With ωB97M-V/C-PCM//B3LYP-D4, we obtain for the aqueous cleavage of the Si-O bond of Si(CH=CH2)(OH)2-OSiH3 (a cluster model of a low-k film or a silane's monolayer) by water (helped by H3PO4) (3 further explicit waters, etchant at 1 mol/L, an alternative to the lowest path found, direct path with no adduct) (remark: this method missed its lab check) a free energy of activation ΔG_act (25 °C, max. rise from reactants or any prior minimum) of 103.8 kJ mol⁻¹.

With r2SCAN-D4/SMD//B3LYP-D4, we obtain for Ge–N bond scission by HF(aq) in the Ge(OH)3-NHGe(OH)3 cluster model of an oxidized Ge nitride surface (with 3 extra explicit water molecules and 1 M etchant, via an associative route other than the lowest route identified) (remark: this method missed its lab check) a free energy of activation ΔG_act (25 °C, max. rise from reactants or any prior minimum) of 23.4 kJ mol⁻¹.

With ωB97M-V/C-PCM//B3LYP-D4, we obtain for Ge-H bond oxidation by H2O2 in water (SiGe cluster model GeH(SiH3)F-H) (3 extra explicit H2O, [etchant] = 1 M, one-step oxidation, not the lowest path found) (remark: this method missed its lab check; probably too high, as this functional overestimates saddles with a long O-O bond; ωB97M-V's barriers for Ge and SiGe are far above those from measured etch rates) a free energy of activation ΔG_act (25 °C, max. rise from reactants or any prior minimum) of 170.1 kJ mol⁻¹.

Calculations on aqueous-phase Si–N bond cleavage by H2O in the silicon nitride model cluster Si(OH)3-N(SiH3)2 (direct reaction in pure water with no adduct, 3 more waters included explicitly, alternative to the lowest route found) with LC-ωPBE-D3(BJ)/SMD//B3LYP-D4 (remark: this method missed its lab check; ωB97M-V's Si-N barriers are far below those from measured etch rates) yield a free energy of activation ΔG_act (25 °C, max. rise from reactants or any prior minimum) of 113.2 kJ mol⁻¹.

Calculations on aqueous-phase rupture of the Ge–N linkage in Ge(OH)3-NHGe(OH)3, a molecular model of surface-oxidised germanium nitride, by HF together with H3O⁺ (associative route in 1 M pre-associated etchant with 3 extra explicit solvent waters) with LC-ωPBE-D3(BJ)/SMD//B3LYP-D4 (remark: this method missed its lab check) yield a free energy of activation ΔG_act (25 °C, max. rise from reactants or any prior minimum) of 37.0 kJ mol⁻¹ and a log10 of the reaction rate per bond in 1/s from the Eyring equation at 25 °C with the preassociated etchant complex at 1 M of 6.3.

Calculations on the reaction Sn(CH3)(OH)2-OSn(OH)2CH3 + HBr (aqueous Sn–O cleavage, tin-oxo resist cluster model) (3 additional explicit water molecules, 1 M preassociated etchant, incoming ligand binds to the metal first) with ωB97M-V/SMD//B3LYP-D4 (remark: this method missed its lab check; rough, as its top isn't a saddle; the metal has fewer neighbors than in many solids, so may react far more easily than its film; the metal may hold too few waters; ωB97M-V's barriers on metals are below measured ones; forms with a further bridge, which can be much lower, were left out) yield a free energy of activation ΔG_act (25 °C, max. rise from reactants or any prior minimum) of 44.8 kJ mol⁻¹ and a log10 of the reaction rate per bond in 1/s from the Eyring equation at 25 °C with the preassociated etchant complex at 1 M of 4.9.

With PBE0-D3(BJ)/SMD//B3LYP-D4, we obtain for the aqueous cleavage of the Ga-As bond of Ga(OH)2(H2O)-AsH2 (a cluster model of GaAs) by water (1 further explicit water, in pure water, hydrolysis) (remark: this method missed its lab check; the metal has fewer neighbors than in many solids, so may react far more easily than its film; the metal may hold too few waters; ωB97M-V's barriers on metals are below measured ones) a free energy of activation ΔG_act (25 °C, max. rise from reactants or any prior minimum) of 67.9 kJ mol⁻¹ and a base-10 logarithm of the per-bond Eyring rate (s⁻¹) in neat water at 25 °C of 0.9.

Calculations on the Si-Ge bond-breaking step in wet etching of SiGe (modeled by the Si(GeH3)(OH)2-GeH3 cluster) by liquid water (direct reaction in pure water with no adduct, 3 more waters included explicitly, alternative to the lowest route found) with PBE0-D3(BJ)/SMD//B3LYP-D4 (remark: this method missed its lab check; ωB97M-V's barriers for Ge and SiGe are far above those from measured etch rates) yield a free energy of activation ΔG_act (25 °C, max. rise from reactants or any prior minimum) of 78.7 kJ mol⁻¹.

Calculations on Ge-Si bond breaking by HF(aq) in SiGe modeled as a GeH(SiH3)F-SiH3 cluster (3 additional explicit waters, etchant concentration 1 mol/L, direct mechanism with no adduct formation, alternative to the lowest-energy path located) with LC-ωPBE-D3(BJ)/SMD//B3LYP-D4 (remark: this method missed its lab check; ωB97M-V's barriers for Ge and SiGe are far above those from measured etch rates) yield a free energy of activation ΔG_act (25 °C, max. rise from reactants or any prior minimum) of 162.2 kJ mol⁻¹.

With ωB97M-V/SMD//B3LYP-D4, we obtain for the aqueous oxidation of the Si-Si bond of SiH(SiH3)2-SiH3 (a cluster model of silicon) by ClO⁻ (3 further explicit waters, etchant at 1 mol/L, an alternative to the lowest path found, multistep oxidation) (remark: this method missed its lab check; the vibrations don't confirm a saddle) a free energy of activation ΔG_act (25 °C, max. rise from reactants or any prior minimum) of 56.1 kJ mol⁻¹.

With ωB97M-V/C-PCM//B3LYP-D4, we obtain for Si–H bond cleavage in SiH(SiH3)2-H (Si cluster model) by H2O in aqueous solution (extra explicit H2O: 4, medium: pure water, mechanism: associative) (remark: this method missed its lab check) a free energy of activation ΔG_act (25 °C, max. rise from reactants or any prior minimum) of 136.2 kJ mol⁻¹ and a base-10 logarithm of the per-bond Eyring rate (s⁻¹) in neat water at 25 °C of -11.1.

Calculations on the aqueous cleavage of the Si-C bond of SiF-CH2 at a corner of the cage Si4(CH2)6, whose other corners bear H (a cluster model of SiC) by HF2⁻ (3 additional explicit waters, etchant concentration 1 mol/L, direct mechanism with no adduct formation, alternative to the lowest-energy path located) with PBE0-D3(BJ)/SMD//B3LYP-D4 (remark: this method missed its lab check) yield a free energy of activation ΔG_act (25 °C, max. rise from reactants or any prior minimum) of 171.6 kJ mol⁻¹.

Calculations on the aqueous oxidation of the Si-Si bond of Si(AsH2)(SiH3)(OH)-SiH3 (a cluster model of silicon with arsenic) by HO2⁻ (with 3 extra water molecules treated explicitly, 1 mol L⁻¹ etchant, oxidation via a multistep mechanism) with ωB97M-V/SMD//B3LYP-D4 (remark: this method missed its lab check) yield a free energy of activation ΔG_act (25 °C, max. rise from reactants or any prior minimum) of 30.9 kJ mol⁻¹, a decadic logarithm of the Eyring–Polanyi rate per bond in s⁻¹ at 25 °C with etchant at 1 mol dm⁻³ of 7.4 and a log_10 of the per-bond second-order Eyring rate constant (M⁻¹ s⁻¹) at 25 °C in the dilute limit of 9.5.

With ωB97M-V/C-PCM//B3LYP-D4, we obtain for the aqueous cleavage of the Ti-O bond of Ti(OH)3-OTi(OH)3 (a cluster model of TiO2) by H3PO4 (3 further explicit waters, etchant at 1 mol/L, a path on which the metal first binds the new group) (remark: this method missed its lab check; rough, as its top isn't a saddle; B3LYP-D4 and ωB97M-V disagree, so the saddle may be misplaced; the metal has fewer neighbors than in many solids, so may react far more easily than its film; the metal may hold too few waters; ωB97M-V's barriers on metals are below measured ones; forms with a further bridge, which can be much lower, were left out) a free energy of activation ΔG_act (25 °C, max. rise from reactants or any prior minimum) of 57.1 kJ mol⁻¹ and a decadic logarithm of the Eyring–Polanyi rate per bond in s⁻¹ at 25 °C with etchant at 1 mol dm⁻³ of 2.8.

Calculations on the aqueous cleavage of the Si-O bond of Si(OSi(OH)3)(OH)2-OSi(OH)3 (a cluster model of SiO2) by water (extra explicit H2O: 3, medium: pure water, mechanism: associative) with ωB97M-V/C-PCM//B3LYP-D4 (remark: this method missed its lab check) yield a free energy of activation ΔG_act (25 °C, max. rise from reactants or any prior minimum) of 87.5 kJ mol⁻¹ and a base-10 logarithm of the per-bond Eyring rate (s⁻¹) in neat water at 25 °C of -2.5.

With ωB97M-V/SMD//B3LYP-D4, we obtain for the etch reaction of Si(SiH3)F2-SiH3 with NH4⁺/F⁻ (silicon cluster model, Si-Si bond breaking, aqueous) (3 more waters included explicitly, 1 mol dm⁻³ etchant with its components already associated, proceeds associatively, not by the lowest path found) (remark: this method missed its lab check; rough, as a constrained structure stands in for a saddle) a free energy of activation ΔG_act (25 °C, max. rise from reactants or any prior minimum) of 63.0 kJ mol⁻¹.